First-principles data

[LAK] OSc2Ti in P6_3/mmc, no. 194: calculated band gap = 0.00 eV